We ran transition-state theory on r²SCAN+rVV10 on the etch step (*O)2SiF2 + CHF3(g) → (*O)SiF3 + *OCHF2 (CHF3 breaking the Si-O back bond; once the site has reacted with 1 HF) on non-crystalline SiO2 bearing 4.1 fluorine atoms per nm² (central Si with r(Si–F) = 1.56, 1.57 Å and r(Si–O) = 1.60, 1.60 Å before reaction, scissile bond 1.60 Å, A_cell = 1.45 nm²) (remark: this method missed its lab check on barriers; one patch of a glass that a learned potential made; one site of one small amorphous model; the surface is metastable, as it has a lower form) and found that its log10(r/s⁻¹) for barrier crossing per vacant site from the gas at 1 Torr and 25 °C is -34.1, its log10(r/s⁻¹) for barrier crossing per vacant site from the gas at 1 Torr and 250 °C is -18.9, its log10(r/s⁻¹) for barrier crossing per vacant site from the gas at 1 Torr and 600 °C is -10.6, its log base 10 of the per-second reaction rate constant of the adsorbed species at 25 °C is -29.2, its log base 10 of the per-second reaction rate constant of the adsorbed species at 250 °C is -11.5 and its log base 10 of the per-second reaction rate constant of the adsorbed species at 600 °C is -2.0.

When the reaction H(g) + CH3* → CH4(g) (abstraction by a radical) at a surface C atom on otherwise H-passivated C(111) diamond surface (with an H-terminated C neighbour, 0.88 nm² supercell) is calculated with transition-state theory on rev-vdW-DF2//r²SCAN+rVV10 (remark: r2SCAN+rVV10 missed its lab check on barriers), the log10(rate/s⁻¹) per free site from the gas at 1 Torr, 700 °C is 0.7, the log10(rate/s⁻¹) per free site from the gas at 1 Torr, 900 °C is 1.6 and the log10(rate/s⁻¹) per free site from the gas at 1 Torr, 1100 °C is 2.2.

We ran transition-state theory on RPBE//r²SCAN+rVV10 on the etch step (*Ge)2(*GeH)Ge(NH2) + HCl(g) → (*Ge)2GeCl(NH2) + *GeH2 (HCl breaking the Ge-Ge dimer bond) on Ge(100)-(2×1), with one H on each dimer atom (1.28 nm² cell) (remark: r2SCAN+rVV10 missed its lab check on barriers; a higher saddle may lie on the way) and found that its log10(r/s⁻¹) for barrier crossing per vacant site from the gas at 1 Torr and 250 °C is -8.9 and its log10(r/s⁻¹) for barrier crossing per vacant site from the gas at 1 Torr and 600 °C is -4.1.

We ran transition-state theory on r²SCAN+rVV10 on the etch step (*Si)(*SiH)Si(OH)2 + H2O(g) → (*Si)Si(OH)3 + *SiH2 (H2O breaking the Si-Si chain bond; once the site has reacted with 1 H2O) on Si(110), with one H on each top Si atom (1.25 nm² cell) (remark: this method missed its lab check on barriers) and found that its log10(r/s⁻¹) for barrier crossing per vacant site from the gas at 1 Torr and 25 °C is -16.1, its log10(r/s⁻¹) for barrier crossing per vacant site from the gas at 1 Torr and 250 °C is -8.4, its log10(r/s⁻¹) for barrier crossing per vacant site from the gas at 1 Torr and 600 °C is -4.1, its log base 10 of the per-second reaction rate constant of the adsorbed species at 25 °C is -13.3, its log base 10 of the per-second reaction rate constant of the adsorbed species at 250 °C is -2.5 and its log base 10 of the per-second reaction rate constant of the adsorbed species at 600 °C is 3.2.